| formula | symmetry | functional | result |
|---|---|---|---|
| monoclinic SiO₂ | C2/m, No. 12 | DFT (r2SCAN) | mean atoms-in-molecules (AIM) charge on Si 3.37 e; mean atoms-in-molecules (AIM) charge on O -1.68 e |
| CrRh4Zn3 | Pmmm | DFT (r2SCAN) | mean atoms-in-molecules (AIM) charge on Cr 0.99 e; mean atoms-in-molecules (AIM) charge on Rh -0.58 e; mean atoms-in-molecules (AIM) charge on Zn 0.44 e |
| monoclinic Sc₂CoSb | P2₁/m, No. 11 | DFT (r2SCAN) | mean atoms-in-molecules (AIM) charge on Sc 1.45 e; mean atoms-in-molecules (AIM) charge on Co -1.42 e; mean atoms-in-molecules (AIM) charge on Sb -1.49 e |
| orthorhombic CoMnCrO₄ | Imma, No. 74 | r2SCAN+U | mean atoms-in-molecules (AIM) charge on Co 1.51 e; mean atoms-in-molecules (AIM) charge on Mn 1.51 e; mean atoms-in-molecules (AIM) charge on Cr 1.85 e; mean atoms-in-molecules (AIM) charge on O -1.22 e |
| orthorhombic Sr₇Al₄Ge₉ | Fmm2, No. 42 | DFT (r2SCAN) | mean atoms-in-molecules (AIM) charge on Sr 1.36 e; mean atoms-in-molecules (AIM) charge on Al 1.25 e; mean atoms-in-molecules (AIM) charge on Ge -1.61 e |
| hexagonal BaZnSi | P6₃/mmc, No. 194 | DFT (r2SCAN) | mean atoms-in-molecules (AIM) charge on Ba 1.25 e; mean atoms-in-molecules (AIM) charge on Zn -0.16 e; mean atoms-in-molecules (AIM) charge on Si -1.09 e |
| orthorhombic TiTa₂V₂B₆ | Cmmm, No. 65 | DFT (r2SCAN) | mean atoms-in-molecules (AIM) charge on Ti 1.55 e; mean atoms-in-molecules (AIM) charge on Ta 1.17 e; mean atoms-in-molecules (AIM) charge on V 1.05 e; mean atoms-in-molecules (AIM) charge on B -1.00 e |
| monoclinic Y₈IrAg₂ | C2/m, No. 12 | DFT (r2SCAN) | mean atoms-in-molecules (AIM) charge on Y 1.15 e; mean atoms-in-molecules (AIM) charge on Ir -3.73 e; mean atoms-in-molecules (AIM) charge on Ag -2.75 e |
| MgPdSn | P-62m | DFT (r2SCAN) | mean atoms-in-molecules (AIM) charge on Mg 1.60 e; mean atoms-in-molecules (AIM) charge on Pd -1.34 e; mean atoms-in-molecules (AIM) charge on Sn -0.26 e |
| monoclinic Bi₁₄O₁₆(SO₂)(SO₄)₄ | C2, No. 5 | DFT (r2SCAN) | mean atoms-in-molecules (AIM) charge on Bi 1.98 e; mean atoms-in-molecules (AIM) charge on S 3.49 e; mean atoms-in-molecules (AIM) charge on O -1.33 e |
| Sc2Ni6B | R-3m | DFT (r2SCAN) | mean atoms-in-molecules (AIM) charge on Sc 1.58 e; mean atoms-in-molecules (AIM) charge on Ni -0.46 e; mean atoms-in-molecules (AIM) charge on B -0.37 e |
| tetragonal MgPd₂Zn₂ | P4/mbm, No. 127 | DFT (r2SCAN) | mean atoms-in-molecules (AIM) charge on Mg 1.51 e; mean atoms-in-molecules (AIM) charge on Pd -0.96 e; mean atoms-in-molecules (AIM) charge on Zn 0.20 e |
| triclinic NaLi₂CoF₆ | P1, No. 1 | r2SCAN+U | mean atoms-in-molecules (AIM) charge on Na 0.90 e; mean atoms-in-molecules (AIM) charge on Li 0.92 e; mean atoms-in-molecules (AIM) charge on Co 1.99 e; mean atoms-in-molecules (AIM) charge on F -0.79 e |
| hexagonal LaY₂Al₆ | P6/mmm, No. 191 | DFT (r2SCAN) | mean atoms-in-molecules (AIM) charge on La 1.12 e; mean atoms-in-molecules (AIM) charge on Y 1.47 e; mean atoms-in-molecules (AIM) charge on Al -0.68 e |
| monoclinic PdIrO₄ | P2/m, No. 10 | DFT (r2SCAN) | mean atoms-in-molecules (AIM) charge on Pd 1.48 e; mean atoms-in-molecules (AIM) charge on Ir 1.98 e; mean atoms-in-molecules (AIM) charge on O -0.86 e |
| rhombohedral LiPaNSe | R3̄m, No. 166 | DFT (r2SCAN) | mean atoms-in-molecules (AIM) charge on Li 0.87 e; mean atoms-in-molecules (AIM) charge on Pa 2.27 e; mean atoms-in-molecules (AIM) charge on N -1.66 e; mean atoms-in-molecules (AIM) charge on Se -1.48 e |
| monoclinic Th(C₂O₄)₂·4H₂O | C2/c, No. 15 | r2SCAN+rVV10 | mean atoms-in-molecules (AIM) charge on Th 2.97 e; mean atoms-in-molecules (AIM) charge on H 0.64 e; mean atoms-in-molecules (AIM) charge on C 1.75 e; mean atoms-in-molecules (AIM) charge on O -1.26 e |
| orthorhombic Ca₂AuIn₃ | Pmm2, No. 25 | DFT (r2SCAN) | mean atoms-in-molecules (AIM) charge on Ca 1.38 e; mean atoms-in-molecules (AIM) charge on Au -1.25 e; mean atoms-in-molecules (AIM) charge on In -0.50 e |
| monoclinic Pd₃Au₂Zn₂ | C2/m, No. 12 | DFT (r2SCAN) | mean atoms-in-molecules (AIM) charge on Pd -0.15 e; mean atoms-in-molecules (AIM) charge on Au -0.39 e; mean atoms-in-molecules (AIM) charge on Zn 0.62 e |
| hexagonal La₃TiSb₅ | P6₃/mcm, No. 193 | r2SCAN+rVV10 | mean atoms-in-molecules (AIM) charge on La 1.48 e; mean atoms-in-molecules (AIM) charge on Ti 1.26 e; mean atoms-in-molecules (AIM) charge on Sb -1.14 e |
| LiTlPbF6 | P312 | DFT (r2SCAN) | mean atoms-in-molecules (AIM) charge on Li 0.92 e; mean atoms-in-molecules (AIM) charge on Tl 1.92 e; mean atoms-in-molecules (AIM) charge on Pb 1.66 e; mean atoms-in-molecules (AIM) charge on F -0.75 e |
| hexagonal MoNiP | P6̄2m, No. 189 | DFT (r2SCAN) | mean atoms-in-molecules (AIM) charge on Mo 0.81 e; mean atoms-in-molecules (AIM) charge on Ni -0.01 e; mean atoms-in-molecules (AIM) charge on P -0.80 e |
| Sr3CaY3Te8 | R-3m | r2SCAN+rVV10 | mean atoms-in-molecules (AIM) charge on Sr 1.45 e; mean atoms-in-molecules (AIM) charge on Ca 1.45 e; mean atoms-in-molecules (AIM) charge on Y 1.83 e; mean atoms-in-molecules (AIM) charge on Te -1.41 e |
| Co3(P2O7)2 | P-1 | r2SCAN+U | mean atoms-in-molecules (AIM) charge on Co 1.71 e; mean atoms-in-molecules (AIM) charge on P 3.88 e; mean atoms-in-molecules (AIM) charge on O -1.48 e |